| Formula | Space group | Case | Functional | Remark | Result |
|---|---|---|---|---|---|
| cubic ruthenium aluminide (RuAl) | Pm-3m | La atom occupying an Al lattice site, chemical potentials bounded by the elemental phases or spontaneous vacancy formation, competing compounds not considered | RPBE on r2SCAN geometries | not checked against measurements | solution energy (Ru-rich, La from bulk La) 1.61 eV; solution energy (Al-rich, La from bulk La) 2.88 eV |
| cubic molybdenum (Mo) | Im-3m | substitutional Cd | r2SCAN meta-GGA | - | Bader charge of Cd -0.25 e; magnetic moment of Cd 0 μB; relaxation volume 2.9 Å³; shortest Cd-Mo distance 2.80 Å |
| monoclinic ZrO2 | P21/c | Cl on O's site next to interstitial F, charge -1, spin 1/2, on the O site with 3 Zr at a mean 2.09 Å, about C1 symmetry, nucleus: Zr with 7 O at 2.05 to 2.28 Å, 5.63 Å from the atom with the most spin | DD-PBE0 on HSE06 geometries | - | net spin on the atom (in its Voronoi cell) 0.003 electrons |
| Nb substituting for one Co atom in the outermost layer of the ferromagnetic Co(0001) surface | - | - | rev-vdW-DF2 | - | height of Nb above the clean surface's top atoms 0.21 Å; displacement of Nb from the lattice site 0.21 Å; distance from Nb to the nearest Co 2.53 Å; Bader charge of Nb 0.90 e; change in the slab's magnetic moment -5.0 μB; largest displacement of a host atom 0.05 Å |
| gaseous SnH3(SiMe3) | - | name: trihydrido(trimethylsilyl)tin | G0W0@ωB97X-D3(BJ)//ωB97X-D3(BJ) | not checked against measurements | binding energy of occupied level 2 (counted from the highest, with levels of like energy grouped) 11.1 eV; binding energy of occupied level 3 (counted from the highest, with levels of like energy grouped) 11.4 eV; binding energy of occupied level 4 (counted from the highest, with levels of like energy grouped) 13.8 eV; binding energy of occupied level 5 (counted from the highest, with levels of like energy grouped) 14.0 eV; binding energy of occupied level 6 (counted from the highest, with levels of like energy grouped) 14.6 eV; binding energy of occupied level 7 (counted from the highest, with levels of like energy grouped) 15.4 eV |
| decomposition of the PH adsorbate to H and P adatoms on rhodium (100) | - | - | harmonic transition-state theory on r2SCAN+rVV10//rev-vdW-DF2 | the same calculation in rev-vdW-DF2 missed its lab check on barriers; the saddle is mainly another motion than the bond's breaking | log10 of the forward rate constant in s⁻¹ (200 °C) 6.9; log10 of the forward rate constant in s⁻¹ (300 °C) 8.1; log10 of the forward rate constant in s⁻¹ (400 °C) 8.8; log10 of the backward rate constant in s⁻¹ (300 °C, per site at unit coverages) 3.6 |
| amorphous phase of Na2Si2O5 | - | one triplet O2 molecule | PBE0-D3(BJ) on r2SCAN+rVV10 geometries | not checked against measurements; a learned potential made the glass; the search can miss sites where the gas takes an electron or reacts | solution energy at the lowest site (from the free gas, negative if bound, median over 5 cells) 0.06 eV |
| hydroxyl-terminated bixbyite Y2O3(111) with 3.1 bridging OH groups per square nanometer | - | C atom (in C2H5O; bonded to 3 H and C) of reacted EtOH (split into C2H5O (on Y) and H (on O)), at a coverage of 0.52/nm² | r2SCAN+rVV10 | other products may be lower | shortest bond length C-H 1.09 Å; longest bond length C-H 1.10 Å; bond length C-C 1.53 Å; height above the adsorbate-free surface's top heavy atom 1.4 Å |
| alpha-quartz germanium dioxide | - | P atom occupying a Ge lattice site adjacent to a Hf atom occupying a Ge lattice site, defect charge +1, C1 point symmetry | PBEsol at r2SCAN's lattice | - | mean distance from P to 4 O neighbours (for the defect's P) 1.549 Å |
| rutile (titanium dioxide) | - | Os atom occupying a Ti lattice site, net spin moment: 1 μB for charge +3, 2 μB for charge +2 | r2SCAN meta-GGA | depends on the cell's size; such energies were too low in their lab check | vertical emission energy if radiative (electron capture at charge +3) 0.83 eV; vertical photoionization energy (electron release from charge +2) 2.09 eV |
| bare Cu(111) | - | C atom (in CH3; bonded to 3 H, and to 3 Cu of the surface) of the adsorbed product of the step NMe2* → NMe* + CH3* (earlier: NMe2 is adsorbed alone), coverage 1.14 per nm² | r2SCAN ΔSCF on r2SCAN+rVV10 geometries | its lab check passed, but had no case like this; the product may have lower forms | core-level C 1s binding energy (from the Fermi level, calibrated to one measured line) 283.68 eV |
| Re | P63/mmc | Cr migration by the vacancy mechanism, on Re's site, paired with a vacancy of Re | r2SCAN meta-GGA | - | Bader charge of Cr (at the transition state) 0.67 e; magnetic moment of Cr (at the transition state) 1.52 μB; relaxation volume (at the transition state) -5.5 Å³; shortest Cr-Re distance (at the transition state) 2.47 Å |
| crystalline Ge(001) with a nitrided GeO2 overlayer | - | Ge dangling bond (backed by three Ge) (charge -1; 0.5 Å into the Ge from the interface; nearest its centre are Ge at 0.0 Å, Ge at 2.5 Å and Ge at 2.5 Å) in a stack | PBEsol on HSE06 geometries | atoms' shifts narrowly missed their lab check; one small model of the interface | initial-state O 1s binding-energy shift caused by the defect (one atom 3.7 Å from the defect's centre) -0.19 eV; initial-state N 1s binding-energy shift caused by the defect (one atom 3.7 Å from the defect's centre) -0.29 eV; initial-state Ge 2p binding-energy shift caused by the defect (one atom 3.8 Å from the defect's centre) -0.22 eV; initial-state O 1s binding-energy shift caused by the defect (one atom 4.0 Å from the defect's centre) -0.22 eV; initial-state Ge 2p binding-energy shift caused by the defect (mean over 2 atoms 4.0 Å from the defect's centre) -0.24 eV; initial-state Ge 2p binding-energy shift caused by the defect (mean over 2 atoms 4.1 Å from the defect's centre, the lower in value of 2 sorts there) -0.29 eV |
| Si vacancy near the SiO2/Si(111) interface | - | 0.7 Å inside Si, measured from interface 2, 1 O + 3 Si bonded | r2SCAN meta-GGA | one site in one model; one charge is only metastable; a lower electronic state wasn't relaxed; a nearby site is lower; a lower state of another sort isn't counted; the defect moves or rebonds away from this site; the same calculation in HSE06 missed its lab check | transition level above valence band of Si (+2/+1) -0.18 eV |
| cubic gallium antimonide | - | Sn atom occupying a Sb lattice site, charge state -1, free-carrier scattering neglected, defect concentration 1 × 10²⁰ cm⁻³ | r2SCAN + T-matrix and Boltzmann transport | this method missed its lab check on dopants that give free carriers | lattice thermal conductivity at 300 K (with only the defect's mass change) 36.2 W/(m K) |
| pristine (-111) facet of m-HfO2 | - | surface O atom (bonded to 2 Hf, and to B of the adsorbate; level with the adsorbate-free surface's top heavy atom) beside intact adsorbed BF3, at a coverage of 0.76/nm² | PBEsol ΔSCF on r2SCAN+rVV10 geometries | its lab check passed, but had no case like this | core-level O 1s binding energy (from the vacuum level of the adsorbate-free surface, calibrated to one measured line) 536.30 eV; core-level O 1s binding-energy shift (relative to the substrate's own line) 0.64 eV |